Computed values

AuC2N2Na (R-3m)
functional: r2SCANh
calculated band gap: 3.1 eV

Ru2FeGa (P4/mmm)
functional: DFT (r2SCAN)
calculated band gap: 0.0 eV

barium manganese iron oxide (BaMnFe4O8) (P-62m)
functional: r2SCAN+U
calculated band gap: 2.7 eV

Ag2GePbS4 (Pmn2_1)
functional: hybrid DFT (HSE06)
calculated band gap: 2.4 eV
experimental value: Ag2GePbS4 (orthorhombic, Ama2): band gap 1.68 eV

full-Heusler Ni2HfSn (Fm-3m)
functional: DFT (r2SCAN)
calculated band gap: 0.0 eV
experimental value: band gap 0 eV (Heusler, a metal, no gap)

strontium iridium phosphide (SrIr2P2) (P3_221)
functional: DFT (PBE)
calculated band gap: 0.3 eV

Tb4N2Se3 (C2/m)
functional: DFT (PBE)
remark: 4f levels left out
calculated band gap: 1.4 eV

RbLi3Br4 (Pmn21)
functional: DFT (r2SCAN)
calculated band gap: 5.0 eV

lithium perrhenate (F-43m)
functional: hybrid DFT (HSE06)
calculated band gap: 6.0 eV

AsBa2Cl (Pnma)
functional: hybrid DFT (HSE06)
calculated band gap: 1.7 eV

lanthanum magnesium titanate (I4/m)
functional: hybrid DFT (HSE06)
calculated band gap: 4.9 eV

rubidium sodium tin selenide (RbNaSnSe2) (Pnma)
functional: hybrid DFT (HSE06)
calculated band gap: 0.8 eV